potassium erbium iodide (K3ErI6) (space group Fm-3m)
functional: DFT-PBEsol
magnetization M: 0.30 μB/atom

intermetallic V2RuFe (space group P4/mmm), +1.6% (100) biaxial strain, out-of-plane dimension fixed
functional: LAK
remark: doubtful
magnetization M: 0.14 μB/atom